Compound & Space group & System & Functional & Remark & γ_surf [J/m^2] \\
\hline
Hf5YN6(010) surface & C2/m & 4.8 Å thick film & DFT (PBEsol) & - & 3.4 \\
ScSe2 & C2/m & (001) surface, 10.4 Å film & DFT (PBEsol) & - & 0.3 \\
Y2CN2O2(11-20) surface & P-3m1 & 9.2 Å thick film & r²SCAN+rVV10 & - & 1.3 \\
BiCuSr(11-20) surface & P63/mmc & 6.9 Å thick film & HSE06 hybrid DFT & doubtful: it includes the strain energy of another functional's geometry & 0.7 \\
CuScSSe(001) surface & C2/m & 11.7 Å thick film & r²SCAN+SOC & doubtful: it includes the strain energy of another functional's geometry & 0.3 \\
GaPt4Sc5(110) surface & P4/mmm & 4.6 Å thick film & PET-MAD-S 1.6 (machine-learned potential) & - & 1.2 \\
ZnAuPd3(001) surface & C2/c & 4.5 Å thick film & DFT (PBEsol) & - & 1.4 \\
Zn2Cu4Ca(101) surface & I4/mmm & 3.9 Å thick film & HSE06 hybrid DFT & doubtful: it includes the strain energy of another functional's geometry & 1.2 \\
AgMgBa(100) surface & P4/nmm & 9.4 Å thick film & SevenNet-l3i5 (machine-learned potential) & - & 0.3 \\
Cu2Ni5Ti(100) surface & I4/mmm & 7.2 Å thick film & DFT-LDA & doubtful: it includes the strain energy of another functional's geometry & 2.9 \\
AlIn2Zr(100) surface & I4/mmm & 4.1 Å thick film & HSE06 hybrid DFT & doubtful: it includes the strain energy of another functional's geometry & 1.4 \\
CuInSn & P4/nmm & (100) surface, 6.7 Å film & r2SCAN meta-GGA & - & 0.7 \\